First-principles data

Compound  Space group  System  Theory  Formation energy for E_F in the middle of the band gap [eV]
delafossite CuO₂Sc  R-3m, no. 166  Co incorporated on the Sc sublattice, optimal growth conditions for forming the defect  r2SCAN with HSE06 band edges  0.17
MgCd4Te5  R3m  Mg on Cd's site, site 3a at 0 0 0.6, in the growth that favours it most  r2SCAN+rVV10 with HSE06 band edges  0.00